Computed values

With WC, we obtain for substitutional In on the Si site in Zn3Si2GeN6 in P31m (1 in 6) (remark: doubtful: it includes the strain energy of another functional's geometry) a substitution energy E_sub of 2.56 eV.

Calculations on the (111) surface of Ni in Fm-3m (17.8 Å film) with LDA (remark: doubtful) yield a net magnetization of 0.58 Bohr magnetons per atom.

Calculations on substitutional Zn on the Si site in nickel disilicide (NiSi2) in Immm (under +2% of biaxial strain in the (110) plane, 1 in 16) with PBEsol yield a DOS within ~0.4 eV of E_F of 0.261 states/eV per atom.

With RPBE, we obtain for a neutral native Ba interstitial in ordered Ba0.5Sr0.5TiO3 in R3m (30-atom cell, from the pure elements) (remark: doubtful: it includes the strain energy of another functional's geometry) a formation energy of 7.17 eV.